Calculated properties

| Crystal | Space group | Method | Theoretical energy band gap [eV] |
|---|---|---|---|
| Mg4ZnS5 | R3m | DD-r2SCANH with spin-orbit coupling | 4.8 |